Simulation summary

Compound; Space group; System; Theory; Remark; Result
intermetallic Fe2Ni5(001) surface; C2/c; 12.7 Å film; r2SCAN+rVV10; -; net magnetic moment 1.4 μB per atom
RhCoAs2S2; P2_1; -; DFT-PBEsol; -; mean electron effective mass 0.59 electron masses
intermetallic PtNiZn3(001) surface; C2/c; 4.3 Å film; SG4; -; computed band gap 0.0 eV
barium silver germanide (BaAg2Ge2); Fmmm; -; PET-MAD-S 1.6 (machine-learned potential); -; "shear modulus (Hill average) 33.79 GPa; Young's modulus (Hill average) 86.09 GPa; Poisson's ratio (Hill average) 0.274; longitudinal speed of sound in a polycrystal 3.870 km/s; transverse speed of sound in a polycrystal 2.159 km/s; elastic Debye temperature 252.3 K"
intermetallic TiNb2Mo3(010) surface; Amm2; 9.1 Å film; r2SCAN+D3(BJ); -; density of states within about 0.2 eV of the Fermi level 0.970 states/eV per atom
intermetallic ScTiIr; Pnma; -; MACE-MPA-0 (machine-learned potential); -; bulk modulus 128 GPa
intermetallic La5Rh2Au; Fmmm; neutral Au antisite on the Rh site (site 1 of 2), 32-atom cell, from the pure elements; DFT-r2SCAN; -; formation energy 0.1 eV
Ba2PtAuAl4; Amm2; (010) surface, 4.3 Å film; DFT-HSE06; doubtful: it includes the strain energy of another functional's geometry; surface energy 1.0 J/m²
intermetallic LiZrNiIn; F-43m; substitutional Cu impurity at the Ni site, 1 in 8; r2SCAN+rVV10; -; "computed widest gap near the Fermi level 0.673 eV; computed gap between filled and empty levels 0.000 eV"
ordered AlSb0.5P0.5; P-4m2; -; DFT-HSE06; -; bulk modulus 71 GPa
Sr2RuGa6; P-3; Hg substituting for Ga, 1 in 18; DFT-HSE06; -; substitution energy 0.3 eV
intermetallic MnCuGa; P6_3/mmc; substitutional Fe impurity at the Cu site, 1 in 12; DFT-PBEsol; doubtful; net spin moment of the cell 34.64 μB
hafnium iron boride (HfFeB4); Cmmm; -; DFT-PBEsol; -; elastic Debye temperature 778.8 K
ordered SrPb2O2Br0.5Cl1.5; P1; -; DFT (LDA); -; energy of mixing from SrPb2O2Cl2 and SrPb2O2Br2 in the C2/m structure 1.110 meV/atom
calcium silver copper nitride (Ca4AgCuN2); Amm2; -; DFT-PBEsol; -; lowest optical phonon at the zone centre (negative if imaginary) 72.27 cm⁻¹
intermetallic MgPtIn(110) surface; I4mm; 14.7 Å film; DFT-HSE06; -; work function 4.2 eV